[DD-RSH-CAM] ordered Mg0.25Zn0.75Se (P-43m), Si interstitial, ordered alloy (remark: a lower state may be missing; a charge may not be stable; this method missed its lab check): transition level above valence band (-1/-2) = 3.35 eV, transition level below conduction band (-1/-2) = 0.02 eV
[HSE06 on r²SCAN geometries] amorphous In-Zn-O with In:Zn = 2:1, In atom (bonded to 6 O; 2.69 Å from the defect) at interstitial H (charge -1; as a hydroxyl; nearest metals In at 2.4 Å, In at 2.7 Å, In at 2.7 Å, In at 2.8 Å and Zn at 2.8 Å) (remark: such values missed their lab check, which had only other elements; a learned potential made the glass; the structure isn't a minimum in HSE06; it may ionize in a larger cell; metals trap two of the electrons, and in HSE06 such forms are almost never as stable as charge +1): quadrupole coupling C_Q of ¹¹⁵In = -209 MHz
[r²SCAN+rVV10 with HSE06 band edges] rhombohedral bismuth(III) telluride, Sb substitutional on Te, 6c lattice site, coordination shell of 3 bismuth and 2 tellurium atoms, mean distance 3.36 Å, atoms exchanged with pure elemental reservoirs (remark: not checked against measurements): formation energy with Fermi level in mid gap = 0.75 eV, most stable charge with Fermi level in mid gap = -1 e
[r²SCAN+rVV10] β-Si3N4(0001) functionalized with NH2 at 6.0/nm² and NH at 6.0/nm², band of the scissor of NH2 bonded to Si (mixed with the scissor of NH2 bonded to Hf; one mode per cell) at the reacting site before the step N-Hf(NH2)(NMe2)2* + NH3 → N-Hf(NH2)2(NMe2)* + HNMe2 (earlier: Hf(NMe2)4 binds at N-H and loses NMe2 as HNMe2, then NH3 replaces the grafted group's NMe2 with NH2, releasing HNMe2), in-plane cell area of 1.5 nm²: share of the named motion in the band = 54 %
[RPBE on r²SCAN geometries] tantalum hemicarbide (P-3m1), Ge substitutional on Ta, chemical potentials bounded by the elemental phases or spontaneous vacancy formation, competing compounds not considered (remark: not checked against measurements): solution energy (Ta-rich, Ge from bulk Ge) = 3.30 eV, solution energy (C-rich, Ge from bulk Ge) = 2.30 eV
[r²SCAN on r²SCAN+rVV10 geometries] fully NH-covered TiN(111), with NH on the N sites that continue the bulk lattice, N atom (in F2HN, which has no bond to the surface; bonded to H and 2 F; donating an H bond to N) of reacted NF3 (split into F2HN (with H from the slab, with no bond to the surface) and F (on Ti)), 1.08 nm⁻² coverage (remark: an idealized termination; other products may be lower): Bader charge of N (ground state) = 0.19 e
[RPBE ΔSCF on r²SCAN+rVV10 geometries] bare NiSi(010), in the setting Pnma, whose b is the shortest axis, F atom (bonded to Ta; F-Ta 1.86 Å; one of 2 alike) of intact adsorbed TaF5, coverage 0.89 per nm² (remark: not checked against measurements; the thin slab distorts; the surface is metastable, as it has a lower form; partly dissociated, with a bond stretched by over 18%; at best metastable, as a reacted form is lower): core-level F 1s binding-energy shift (relative to F bonded to Ta in gaseous TaF5, a mean over 5 such atoms, after adding the adsorbate-free surface's work function) = -3.45 eV
[optB88-vdW on rev-vdW-DF2 geometries] uncoated θ-TaN(0001) whose outermost layer is Ta, ordered monolayer of the thiol C4H10S (R-SH → RS* + ½ H2, R = butyl), 1-molecule cell, 4.48 molecules/nm² (remark: this kind of calculation missed its lab check; such changes were mostly too negative; noisy by about 0.05 eV): change in work function on coating = -1.94 eV
[DFT-PBEsol] one adsorbed Cr atom on an W(100) substrate (remark: the same calculation in r2SCAN+rVV10 missed its lab check on metal adatoms; a lower site may have been missed; functionals disagree on its spin): adsorption energy from the free atom (negative if bound) = -4.443 eV
[DFT-PBEsol] 3C-silicon carbide, Si-vacancy-assisted migration of Si-site As, path: the lowest for long-range travel, charge 0 (remark: a rival form or path lies close; not checked against measurements): migration volume (positive if pressure raises the barrier) = 8.7 Å³, slope of the migration barrier with tensile biaxial strain in the (001) plane (minimum over orientations) = -264 meV/%, slope of the migration barrier with tensile biaxial strain in the (001) plane (maximum over orientations) = 46 meV/%, slope of the migration barrier with tensile strain under uniaxial stress along [110] (minimum over orientations) = -148 meV/%, slope of the migration barrier with tensile strain under uniaxial stress along [110] (maximum over orientations) = 113 meV/%
[DFT-r2SCAN] amorphous In-Ga-O with In:Ga = 1:1, O atom (bonded to 2 In and 2 Ga; 3.72 Å from the defect) at an O vacancy with one H 2.4 Å away (charge -1; as H on metal; the missing O was bonded to 1 In and 2 Ga; the metals nearest to the vacant site are Ga at 1.3 Å, In at 1.9 Å, Ga at 2.2 Å, Ga at 3.6 Å and In at 3.6 Å) (remark: not checked against measurements; a learned potential made the glass; metals trap two of the electrons, and in HSE06 such forms are almost never as stable as charge +1; without the cell's charged background, about 0.2 eV higher per unit of positive charge; with the core hole its sign may differ): initial-state O 1s binding-energy shift (relative to its element's mean in the defect-free film) = -0.39 eV, initial-state O 1s binding-energy shift (relative to the same atom without the defect) = 0.01 eV
[RPBE//rev-vdW-DF2] the reaction N2H4* → 2 NH2* on Mo(321) precovered with 3.6 N(CH3)2 per nm², 1.11 nm² cell (remark: any barrier to entering the layer is left out): energy of the transition state relative to the gas-phase reactant = 0.46 eV
[HSE06 + transition-state theory with r²SCAN prefactors] oxygen vacancy (V_O) in amorphous indium zinc oxide with In:Zn = 1:1, sample #4, 162 atoms (remark: a learned potential made the glass; not checked against measurements): log10 of the defect's diffusivity in cm²/s (at 200 °C, Fermi level at the conduction band minimum, with trapping at charge 0) = -16.6, log10 of the defect's diffusivity in cm²/s (at 300 °C, Fermi level at the conduction band minimum, with trapping at charge 0) = -14.0
[r²SCAN on HSE06 geometries] baddeleyite-type hafnium dioxide, complex formed by an In substitutional on Hf and a N substitutional on O, charge +1, spin 1/2, on the O site with 3 Hf at a mean 2.08 Å, about C1 symmetry, nucleus: Hf with 6 O at 2.05 to 2.24 Å and 1 N at 2.25 Å, 2.25 Å from the atom with the most spin (remark: the isotropic part lacks core polarization): isotropic ¹⁷⁷Hf hyperfine coupling a = -18.9 MHz, axial ¹⁷⁷Hf hyperfine coupling b (A∥ = a + 2b) = -0.92 MHz
[DFT-r2SCAN] vacancy-compensated Y-doped Pca2₁ Hf0.5Zr0.5O2, Y on 12.5% of cation sites and vacancies on 3.12% of O sites, Hf14Zr14Y4O62 SQS supercell, one configuration, matched to the polar phase's (001) plane at 0% biaxial strain, own lowest-energy orientation (remark: not checked against measurements): energy relative to the polar Pca21 film = 0.0 meV per formula unit
[rev-vdW-DF2] N penetration into Rh(100), θ_N = 10.4 nm⁻² (6 atoms/cell), least-bound adatom, IS: lowest on-surface minimum, FS: lowest subsurface minimum at depth ≤ 2.15 Å, rest of the adlayer still adsorbed (remark: not checked against measurements; metastable, as a structure with two adatoms bonded lies lower; a lower route may have been missed): overall barrier (without zero-point energy) = 0.66 eV, zero-point correction to the barrier = -0.01 eV, rate prefactor (300 °C) = 7.1e+12 s⁻¹
[DD-PBE0 on HSE06 geometries] silicon, complex formed by a substitutional Ga atom and the Ni interstitial, charge 0, spin 1/2, about Cs symmetry, nucleus: Si with 4 Si at 2.34 to 2.36 Å, 4.47 Å from the atom with the most spin, mean of 2 alike (remark: the isotropic part lacks core polarization): isotropic ²⁹Si hyperfine coupling a = -4.63 MHz, axial ²⁹Si hyperfine coupling b (A∥ = a + 2b) = -2.68 MHz
[rev-vdW-DF2] (101) surface of α-cristobalite SiO2 with 4.9 Q³ silanols/nm², band of the rock of CH3 bonded to N (mixed with the antisymmetric N-C stretch of CH3 bonded to N; the 3rd highest in wavenumber of 3 such; 6 modes per cell) at the reacting site after the step Mg-O-H* + Hf(NMe2)4 → Mg-O-Hf(NMe2)3* + HNMe2 (earlier: MgCp2 binds at O-H and loses Cp as CpH, then H2O replaces the grafted group's Cp with OH, releasing CpH), in-plane cell area of 1.6 nm² (remark: not checked against measurements; the product may have lower forms): infrared intensity (per cell, field normal to the surface) = 6.3 km/mol
[HISS] V_O with added S near the a-La2O3/a-SiO2 interface, within non-crystalline La2O3, 1.8 Å from interface no. 1 (remark: one site in one model; the defect moves or rebonds away from this site; a lower structure may be missing; includes a wider rearrangement of the stack; an unsure charge correction; its depth differs with its charge; not checked against measurements): binding energy (positive if bound) relative to a free S atom (charge +2 before and after) = 4.10 eV
[DFT-HSE06] wurtzite AlN (P63mc), Zn on Al's site next to a vacancy of Al, charge -1, spin 3/2, about Cs symmetry, nucleus: N with 3 Al at 1.84 Å, 3.24 Å from the atom with the most spin: principal ¹⁴N hyperfine value (smallest in size) = 3.89 MHz, principal ¹⁴N hyperfine value (middle in size) = 3.97 MHz, principal ¹⁴N hyperfine value (largest in size) = 19.7 MHz, core-polarization part of the isotropic ¹⁴N hyperfine coupling = -5.46 MHz
[DFT-HSE06] carbon (Fd-3m), complex formed by a substitutional Al atom and a vacancy, charge -2, spin 1/2, about C2h symmetry, nucleus: Al with 6 C at 2.00 to 2.02 Å, part of the defect, 2.02 Å from the atom with the most spin: quadrupole coupling eQVzz/h of ²⁷Al = -3.03 MHz, field-gradient asymmetry η = 0.01, net spin on the atom (in its Voronoi cell) = 0.021 electrons, net s spin on the atom (in its PAW sphere) = -0.008 electrons, net p spin on the atom (in its PAW sphere) = -0.016 electrons, net d spin on the atom (in its PAW sphere) = 0.045 electrons
[r²SCAN+rVV10] AbbA AbbA stacking of a parallel GaSe bilayer, biaxial strain ε = +4%, site order: bottom to top, uppercase = anion (remark: not checked against measurements): energy relative to AbbA BccB stacking = 80.59 meV per unit cell, interlayer spacing between the facing atomic planes = 3.978 Å
[DFT-HSE06] A-lanthanum(III) oxide, Co substitutional on La, charge 0, spin 2, about Cs symmetry, nucleus: La with 7 O at 2.33 to 2.76 Å, 3.34 Å from the atom with the most spin, mean of 2 alike: net spin on the atom (in its Voronoi cell) = -0.001 electrons, net p spin on the atom (in its PAW sphere) = 0.001 electrons, net d spin on the atom (in its PAW sphere) = -0.002 electrons
[DD-PBE0 on HSE06 geometries] baddeleyite (zirconium oxide), complex formed by a Nb substitutional on Zr and a Si substitutional on Zr, charge -1, spin 1, about C1 symmetry, nucleus: O with 3 Zr at 2.14 to 2.22 Å and 1 Nb at 2.21 Å, 2.21 Å from the atom with the most spin: isotropic ¹⁷O hyperfine coupling a = 0.84 MHz, axial ¹⁷O hyperfine coupling b (A∥ = a + 2b) = -2.40 MHz, quadrupole coupling eQVzz/h of ¹⁷O = -1.11 MHz, net spin on the atom (in its Voronoi cell) = 0.054 electrons
[RPBE on rescaled rev-vdW-DF2 geometries] one N-for-Sc substitution 2.6 Å deep in ScSi(010) with Sc termination, axis convention c < a < b, N does not stay on the substitutional site (remark: the same calculation in rev-vdW-DF2 missed its lab check on pure metals; reference state: run without spin, though it may be magnetic; reference state: metastable, as the impurity lies lower away from the site): segregation energy (from the like site 4.8 Å deep, negative if this site is favored) = -0.27 eV
[ωB97M-V/C-PCM//B3LYP-D4] reaction of H3PO4 with Zr(OH)2F–OZr(OH)3 (model compound for ZrO2) that cleaves the Zr–O linkage in aqueous solution, 3 additional explicit waters, etchant concentration 1 mol/L, via initial coordination of the entering group to the metal (remark: this method missed its lab check; the change with temperature is unreliable; the metal has fewer neighbors than in many solids, so may react far more easily than its film; the metal may hold too few waters; ωB97M-V's barriers on metals are below measured ones; forms with a further bridge, which can be much lower, were left out): log10 of the Eyring rate per bond in s⁻¹ (80 °C, 1 mol/L of etchant) = 3.1, log10 of the Eyring rate per bond in s⁻¹ (160 °C, 1 mol/L of etchant) = 4.9
[PBEsol with a finer k-mesh on r²SCAN+rVV10 geometries] shorted FeCAP made of (001)-oriented Pca21 Hf0.5Zr0.5O2 and Mo(110) electrodes, 8 cation planes thick, ordered alloy, bcc Mo strained to fit the film, abrupt single-domain model, polarization counted from cubic fluorite, with Ta in place of all the outermost cations and 1/2 O added for each outermost cation at its top interface, at the bottom electrode (remark: the same calculation in r2SCAN+rVV10 missed its lab check; includes any change in the interface's bonding): change in the electron barrier on polarization switching (pointing away from the electrode minus toward it) = 0.10 eV
[LAK + defect scattering theory] Al6Re (Cmcm), complex formed by the C interstitial and a Re monovacancy (remark: not checked against measurements; only the initial slope, as a whole at.% may add far less; a host atom left its site as it relaxed; may depend on the cell's size): residual resistivity in the dilute limit (averaged over directions) = 183 μΩ cm per at.%
[G0W0@ωB97X-D3(BJ)//ωB97X-D3(BJ)] gaseous RuOF, name: fluorooxoruthenium (remark: not checked against measurements; a ground state's spin is unsure): binding energy of occupied level 1 (counted from the highest, with levels of like energy grouped) = 8.7 eV, binding energy of occupied level 2 (counted from the highest, with levels of like energy grouped) = 9.9 eV, binding energy of occupied level 3 (counted from the highest, with levels of like energy grouped) = 10.4 eV, binding energy of occupied level 4 (counted from the highest, with levels of like energy grouped) = 13.4 eV, binding energy of occupied level 5 (counted from the highest, with levels of like energy grouped) = 13.9 eV, binding energy of occupied level 6 (counted from the highest, with levels of like energy grouped) = 14.2 eV
[DFT-r2SCAN] Ni interstitial in a-Y2Si2O7, q = 0, cell-to-cell mean (remark: not checked against measurements; a learned potential made the glass; may be too low, as a lower state was found): barrier to migrate 10 Å from its lowest site = 1.75 eV
[HSE06 ΔSCF on r²SCAN+rVV10 geometries] bare In0.5Ga0.5As(110), surface Ga atom (bonded to 3 As, and to S of the adsorbate; 0.6 Å below the adsorbate-free surface's top heavy atom) beside intact adsorbed EtSH, coverage 0.69 per nm² (remark: its lab check passed, but had no case like this; the alloy is an ordered stand-in): core-level Ga 2p3/2 binding-energy shift (relative to the substrate's own line) = 0.08 eV
[DFT-HSE06] interfacial In dangling bond backed by two P and one O, with F added, in HfO2 on In-terminated InP(001), site in InP, distance to interface 2 = 1.0 Å, lower (001) face terminated by cations, next to HfO2 (remark: one site in one model; the site was built around H, so may be tight; a lower structure may be missing; the passivant doesn't stay bonded at the defect; the defect moves or rebonds away from this site; its depth differs with its charge; not checked against measurements): passivation reaction energy (negative if exothermic) exchanging atoms with F2 molecules (Fermi level at mid-gap of InP) = -3.21 eV, passivation reaction energy (negative if exothermic) from HF, releasing 1/2 H2 (Fermi level at mid-gap of InP) = -0.31 eV